Calculated properties

formula  system  method  remark  result
decomposition of surface-bound BI$_{3}$ to surface-bound BI$_{2}$ and iodine adatom on Mo(321)  -  harmonic transition-state theory on rev-vdW-DF2  this method missed its lab check on barriers; an adsorbate has partly split; the saddle is mainly another motion than the bond's breaking; a reactant or product has no intact minimum; further bonds break past the saddle  log10 of the forward rate constant in s⁻¹ (200 °C) 10.4; log10 of the forward rate constant in s⁻¹ (300 °C) 10.7; log10 of the forward rate constant in s⁻¹ (400 °C) 11.0
bond-breaking step SiH(CH$_{3}$)$_{3}$* → Si(CH$_{3}$)$_{3}$* + H* on silicon-precovered iridium (111), 7.8 Si nm⁻²  slab area 1.03 × 10⁻¹⁴ cm² per cell  harmonic transition-state theory on optB88-vdW//rev-vdW-DF2  the same calculation in rev-vdW-DF2 missed its lab check on clean surfaces' barriers; may be too fast, as any rise to the separated fragments isn't counted  log10 of the forward rate constant in s⁻¹ (200 °C) 8.3; log10 of the forward rate constant in s⁻¹ (300 °C) 8.9; log10 of the forward rate constant in s⁻¹ (400 °C) 9.3; log10 of the reaction probability per collision from the gas (300 °C) -2.4